Ta3GeN (Cmcm), neutral Ge-on-N antisite, 30-atom cell
functional: mBEEF
DOS within ~0.4 eV of E_F: 0.423 states/eV per atom

Au5AgSi (P4/mmm), neutral Ag interstitial, 28-atom cell
functional: hybrid DFT (HSE06)
DOS within ~0.4 eV of E_F: 0.249 states/eV per atom

MgZrPdZn (No. 216), neutral vacancy on the magnesium sublattice, 32 atoms per supercell
functional: hybrid DFT (HSE06)
DOS within ~0.4 eV of E_F: 0.417 states/eV per atom

NiCu2Al3 (P4/mmm)
functional: PET-OMat-S (machine-learned potential)
remark: without LO-TO splitting
maximum zone-center phonon frequency (no LO-TO splitting): 347 cm^-1

Ti5Mo5Ge3Si3 (No. 8)
functional: HSE12s
DOS within ~0.4 eV of E_F: 0.418 states/eV per atom

CaPd4Ga6 (No. 187), nickel substitutional on palladium (9-fold site), substituted fraction x = 1/12
functional: hybrid DFT (HSE06)
substitution energy E_sub: 0.54 eV

SrPbAl2O6 (No. 225)
functional: DFT (PBEsol)
enthalpy of formation: -2.28 eV atom⁻¹

(0001)-oriented lutetia surface (No. 167), 9.8 Å thick
functional: hybrid DFT (HSE06)
EA: 1.03 eV
measured: Lu2O3 (Ia-3): electron affinity 2 eV